Crystal, Symmetry, System, Method, Remark, Result
Na2CN2, C2/m, -, r2SCAN, -, cell parameter a 5.015 angstrom; cell parameter along the b axis 4.953 angstrom; unit-cell parameter c 5.441 angstrom; crystallographic density Dx 2.235 g/cm³; mean nearest-neighbour (NN) spacing 1.701 angstrom; angle between the a and c axes of the conventional cell 109.0 deg
CaPtSi3 (calcium platinum silicide), I4mm, -, MS0, doubtful: it includes the strain energy of another functional's geometry, ΔEf -0.53 eV per atom
Ti-Pd-Ni-Sn compound TiPdNiSn, F-43m, -, r2SCAN, -, density of states N(E) averaged over approximately EF ± 0.2 eV 0.602 states/eV per atom; ⟨vF⟩ 3.469 10⁵ m/s
CaIn2Si2 (calcium indium silicide), P-3m1, -, PET-OMAD-S (machine-learned potential), without LO-TO splitting, highest phonon wavenumber at q = 0 (without LO–TO splitting) 283 cm-1
Cs2MgC2O6, R-3m, -, optB88-vdW, doubtful: it relaxed to a cell whose proportions differ from the given one's by over 8%, cell volume per atom 15.0 Å³/atom
Zr2CN, P4mm, -, SCAN, doubtful: it includes the strain energy of another functional's geometry, ΔEf -1.56 eV per atom
AgSr2LaSe4 (silver strontium lanthanum selenide), P2/m, -, HSE06, -, ΔEf -1.82 eV per atom
InGaBAlSb4, Pm, -, HSE06, -, cell volume per atom 27.5 Å³/atom
In4BAs5, I-4, -, MACE-MPA-0 (machine-learned potential), without LO-TO splitting, highest phonon wavenumber at q = 0 (without LO–TO splitting) 393 cm-1
K3LuNb2O8, P-3m1, -, r2SCAN, -, CBM effective mass 1.06 m0
V-Al compound V4Al3, I4/mmm, -, r2SCAN, -, resistivity ρ at 300 K 19.0 uOhm cm
AgAuCl4 (silver gold chloride), C2/c, "ε_biax = +2% in the (001) plane, all other strains zero", r2SCAN+D3(BJ), -, softest optical mode frequency at q = 0 (negative if unstable) 23.90 cm-1